Computed values

| Formula | Space group | Case | Functional | Remark | Result |
|---|---|---|---|---|---|
| hafnium telluride HfTe | I41md | shear strain of +6.75% between the [110] and [001] directions | r²SCAN | without LO-TO splitting | highest-frequency Γ mode without LO–TO splitting 188 cm⁻¹ |
| Mg-In-Ga compound Mg2InGa | P4/mmm | - | r²SCAN | - | DOS within ~0.2 eV of EF 0.357 states/eV per atom |
| magnesium lanthanum arsenide Mg2LaAs2 | P-3m1 | - | MS-PBEl | - | formation energy per atom -0.98 eV/atom |
| tetragonal diplatinum silicide | - | shear strain of +1.8% between the [110] and [001] directions | r²SCAN | - | DOS within ~0.2 eV of EF 0.236 states/eV per atom; average Fermi velocity 11.11 10⁵ m/s; strain energy 0.981 meV/atom; shear component of the stress tensor 1.095 GPa |
| TiZrHfTe3S3 | P1 | - | r2SCAN+D3(BJ) | - | DOS within ~0.4 eV of EF 0.204 states/eV per atom; Γ-point frequency of the computational cell's topmost phonon branch 313.4 cm⁻¹; mixing energy relative to HfZrTiS6 and HfZrTiTe6 in the R3 structure 13.56 meV/atom |
| Ba3Sc4O9 | R-3 | +1.5% biaxial strain in the (11-20) plane | GGA-PBEsol | - | theoretical direct gap Eg,dir 3.589 eV |
| CdSe | R3m | -3% uniaxial strain along [1-100], other dimensions held | GGA-PBEsol | without LO-TO splitting | highest-frequency Γ mode without LO–TO splitting 205 cm⁻¹ |
| trinickel carbide | R-3c | +2% strain applied along the [11-20] axis | BEEF-vdW | - | volume per atom 10.1 Å^3/atom |